| Compound | System | Method | Remark | Equilibrium charge state over the entire bandgap of amorphous In$_{2}$O$_{3}$ [e] |
|---|---|---|---|---|
| C_O with added F near the a-HfO$_{2}$/a-In$_{2}$O$_{3}$ interface | z = 6.4 Å into amorphous In$_{2}$O$_{3}$, with z = 0 at interface 1 | HISS | one site in one model; shallow levels aren't counted; includes a wider rearrangement of the stack; its depth differs with its charge | 5 |